DFT results

| compound | symmetry | case | expt. | functional | result |
|---|---|---|---|---|---|
| LiNbO3 | C2/m | - | LiNbO3 (R3c): band gap 4.19 eV (ultraviolet reflectivity) | HSE | calculated band-gap energy 4.51 eV |
| Li₂SiTeO₆ | R3, No. 146 | - | - | r2SCAN+rVV10 | enthalpy of formation -2.10 eV per atom |
| Cd₃SbI₃ | Pm, No. 6 | - | - | r²SCAN | calculated band-gap energy 1.19 eV |
| BaYCo₂O₅ | P4/mmm, No. 123 | - | - | r2SCAN+U+rVV10 | density ρ 6.28 g/cm^3; total density of states (TDOS) at EF 0.10 per eV per atom |
| KAgH₂ | I4̄2d, No. 122 | - | - | HSE | magnetic moment 0.00 Bohr magnetons per atom |
| Ba₂Yb(BO₃)₂ | C2/m, No. 12 | - | - | r²SCAN | magnetic moment 0.00 Bohr magnetons per atom |
| Cs₃Au₂I | Cmmm, No. 65 | - | - | r2SCAN+rVV10 | magnetic moment 0.00 Bohr magnetons per atom |
| TiAu | P4/nmm | no spin | - | r²SCAN | bulk elastic modulus 154 GPa |